First-principles data

## a-Si0.696C0.217N0.087:H (8 at.% H, 2.433 g/cc)
r2SCAN+rVV10 results
remark: a learned potential made the glass
harmonic specific heat at 100 K: 0.233 J g⁻¹ K⁻¹
harmonic specific heat at 150 K: 0.406 J g⁻¹ K⁻¹
harmonic specific heat at 200 K: 0.551 J g⁻¹ K⁻¹
harmonic specific heat at 250 K: 0.666 J g⁻¹ K⁻¹
harmonic specific heat at room temperature: 0.756 J g⁻¹ K⁻¹
harmonic specific heat at 400 K: 0.879 J g⁻¹ K⁻¹

## amorphous Zn55Sn30Ga15 oxide
r2SCAN+rVV10 results
remark: a learned potential made the glass
harmonic specific heat at 100 K: 0.199 J g⁻¹ K⁻¹
harmonic specific heat at 150 K: 0.288 J g⁻¹ K⁻¹
harmonic specific heat at 200 K: 0.356 J g⁻¹ K⁻¹
harmonic specific heat at 250 K: 0.406 J g⁻¹ K⁻¹
harmonic specific heat at room temperature: 0.443 J g⁻¹ K⁻¹
harmonic specific heat at 400 K: 0.488 J g⁻¹ K⁻¹

## a-Si0.663C0.337:H (11 at.% H, 2.535 g/cc)
r2SCAN+rVV10 results
remark: a learned potential made the glass; this method failed its lab check; its conductivities tend to be low
κ at room temperature in the Allen-Feldman model: 0.833 W/m·K
thermal diffusivity coefficient at room temperature: 0.429 mm²/s

## a-C:H (21 at.% H, 2.713 g/cc)
r2SCAN+rVV10 results
remark: a learned potential made the glass; the glass is under strong stress
harmonic specific heat at 500 K: 1.33 J g⁻¹ K⁻¹
harmonic specific heat at 600 K: 1.55 J g⁻¹ K⁻¹